Task: estimate the PBEsol on rescaled r2SCAN geometries result for a free-standing (100) slab, 0.63 nm thick, of Mo (molybdenum) (Im-3m) (4 atomic layers, with 10.1 N atoms/nm² adsorbed in an ordered layer on the top face, 300 K, current along [011]) (remark: not checked against measurements; functionals differ widely on its moments).
Answer: width-normalized ballistic conductance 10.7 G₀/nm, area-normalized ballistic conductance 1.33 ×10¹⁵ S/m², specific ballistic conductance (G/A) divided by its bulk value 1.08, ratio of electrical conductivity to that of the bulk for a common constant relaxation time 0.524, ratio of majority-spin to total ballistic conductance 54 % and ballistic conductance ratio G/G_clean (same crystallographic direction) 1.08

Q: What does rev-vdW-DF2 give for CH2CH* → C2H2* + H* on Co(0001) (remark: not checked against measurements)?
A: The ΔE_rxn (species adsorbed separately) is -0.77 eV.

Q: What does r2SCAN+rVV10 with HSE06 band edges give for a gadolinium-for-tungsten substitution in 2H-tungsten disulphide (remark: a charge may not be stable; this method missed its lab check)?
A: The lowest stable charge state q is -3 e.

Q: What does ωB97M-V//r2SCAN+rVV10 give for the ligand transfer O* + SOCl2 → O-SOCl* + Cl*, which hands Cl to a top Sn atom (originally bonded to 5 O) on SnO2 (rutile, P4₂/mnm, clean (110) surface) (1.29 nm² cell) (remark: not checked against measurements; sensitive to the slab's thickness)?
A: The adsorption energy before reaction (negative if bound) is -1.02 eV and the ΔE_rxn (separated reactants → product) is -3.25 eV.

Task: estimate the r2SCAN ΔSCF on r2SCAN+rVV10 geometries result for a Cl atom (bonded to Si, and to In of the surface) of intact adsorbed Si2Cl6 on amorphous InGaZnO4 with 6.9 OH per nm² (coverage 0.86 per nm²) (remark: its lab check passed, but had no case like this; one small patch, and a learned potential made the glass; the surface is metastable, as it has a lower form; at best metastable, as a reacted form is lower; a bond of the surface opens).
Answer: binding energy Eb of the chlorine 2p3/2 level with respect to the vacuum level of the surface without adsorbates (calibrated to one measured line) 204.68 eV

Q: What does RPBE//r2SCAN+rVV10 give for the ligand transfer F* + SiCl3(CH3) → Cl* + SiFCl2(CH3), which hands Cl to the added Al atom (originally bonded to 5 F) on α-AlF3(01-12) with one added AlF3 unit (1.92 nm² cell) (remark: not checked against measurements)?
A: The adsorption energy before reaction (negative if bound) is 0.32 eV, the energy of reaction between the separated reactants and the separated products is -0.15 eV, the reaction energy from the separated reactants to the adsorbed products, before desorption is -0.21 eV and the desorption energy of the volatile product is 0.06 eV.

Task: estimate the ωB97M-V//ωB97X-D3(BJ) result for an intermediate in the gas-phase formation of IrH(CO)3 and BH2Cl from IrCl(CO)3 and BH3 via ligand exchange (singlet, with both the old and the new bonds) (remark: not checked against measurements).
Answer: enthalpy minus the summed enthalpies of the isolated reactants, all at 298 K -80.9 kJ/mol

Q: What does transition-state theory on optB88-vdW//r2SCAN+rVV10 give for the reaction Ru(EtCp)(NC4H4) → C11H12NRu* + H* (by C-H scission; Ru(EtCp)(NC4H4) = (ethylcyclopentadienyl)(pyrrolyl)ruthenium) on clean tungsten (110) surface (1.13 nm² cell, gas at 10 Pa) (remark: r2SCAN+rVV10 missed its lab check on sticking probabilities; assumes that the H is carried off; crowded by its periodic images; the adsorbed molecule has a nearly broken bond; with estimated vibrations)?
A: The log10(net TOF / s⁻¹) at 150 °C, without competing reactions is -1.4, the log10(net TOF / s⁻¹) at 250 °C, without competing reactions is 1.4, the log10(net TOF / s⁻¹) at 350 °C, without competing reactions is 3.2 and the log10(net TOF / s⁻¹) at 450 °C, without competing reactions is 4.0.

Q: What does LC-ωPBE-D3(BJ)/SMD//B3LYP-D4 with no outer waters give for the aqueous ligand substitution [Sb(OH)4]⁻ + H4SiO4 → [Sb(H2SiO4)(OH)2(H2O)]⁻ + H2O (ligand, in any protonation state: silicate) (remark: not checked against measurements, and ωB97M-V/SMD's mean absolute error on binding constants is 8.1 log units)?
A: The log10(Keq) at T = 25 °C is 3.4.

Q: What does r2SCAN+rVV10 give for cubic (zinc blende) Al0.67Sc0.33N with 4.17% cation substitution by Ca and 4.17% anion substitution by O (stress-free, one quasi-random Al30Sc16Ca2N46O2 cell)?
A: The effective number of nearest neighbors of Al is 4.0, the mean bond length at Al sites is 1.912 angstrom, the effective number of nearest neighbors of Sc is 4.0, the mean bond length at Sc sites is 2.072 angstrom, the effective number of nearest neighbors of Ca is 4.0 and the mean bond length at Ca sites is 2.232 angstrom.

Q: What does r2SCAN on r2SCAN+rVV10 geometries give for a surface Ir atom (bonded to H and 9 Ir; level with the adsorbate-free surface's top heavy atom; one of 3 alike) beside reacted B2H6 (split into B2H3 (on Ir) and 3 × H (on Ir)) on bare Ir(111) (coverage 0.98 per nm²) (remark: other products may be lower)?
A: The Ir Bader charge (ground state) is -0.03 e and the final-state Bader charge of Ir, including the core-hole charge is -0.18 e.

Task: estimate the HSE06 on r2SCAN geometries result for Ge (germanium) (Fd-3m) (in tension along [210], other stresses relaxed) (remark: the same calculation in r2SCAN missed its lab check; a rough estimate, from a coarse k-mesh).
Answer: ideal tensile strength (ITS) estimate at the critical strain from r2SCAN 14.3 GPa

Q: What does HSE06 on r2SCAN+rVV10 geometries give for rutile TiO2 with 1 Ti replaced by Al and 1 O by F in a supercell of 8 formula units (lowest arrangement found, (001) film at +2% biaxial strain, space group Cm) (remark: not checked against measurements)?
A: The theoretical band gap is 3.7 eV.

Q: What does DFT (r2SCAN) give for a Ga atom (bonded to 4 O; 2.77 Å from the defect) at an O vacancy (charge +2; the missing O was bonded to 1 Ga and 3 Zn; nearest metals Zn at 1.9 Å, Zn at 2.4 Å, Ga at 2.8 Å, Zn at 3.0 Å and Zn at 3.1 Å) in amorphous indium gallium zinc oxide with an atomic ratio of In:Ga:Zn = 1:3:6 (remark: such values missed their lab check; a learned potential made the glass; the sign means little, as η is near 1)?
A: The C_Q (e²qQ/h) of ⁷¹Ga is -10.5 MHz and the quadrupolar asymmetry parameter ηQ is 0.93.

Task: estimate the ωB97M-V/SMD//B3LYP-D4 result for the aqueous cleavage of the Si-O bond of Si-OH at a corner of the cage Si4O6, whose other corners bear H (a cluster model of SiO2) by H3PO4 (3 further explicit waters, etchant at 1 mol/L, associative path) (remark: this method missed its lab check; in ωB97M-V/SMD it lies below a neighboring minimum, so is no barrier from that side).
Answer: ΔG‡(TS1) vs. separated reactants (Si–O formation, 25 °C) 34.2 kJ/mol

Q: What does r2SCAN+rVV10 give for atomic N adsorbed on bare C54-TiSi2(001) (coverage 0.64 per nm²) (remark: the thin slab distorts; the surface is metastable, as it has a lower form)?
A: The shortest bond from adsorbate N to surface Ti is 2.28 angstrom and the shortest bond from adsorbate N to surface Si is 1.75 angstrom.